With r2SCAN+D3(BJ), we obtain for the (010) facet of KCO2H in Cmcm, orthorhombic (thickness t = 10.2 Å) an electron affinity (EA) of 2.23 eV. Calculations on the point defect As_{N} in Sn2La6NO in Fm-3m, cubic (1 in every 4 substituted) with HSE06 hybrid DFT (remark: doubtful) yield a substitution energy of 2.05 eV.